Computed values

We ran PBEsol on Sc3Zn2Ga in P-3m1 and found that its D(E) averaged from about 0.4 eV below to about 0.4 eV above EF is 0.728 states/eV per atom.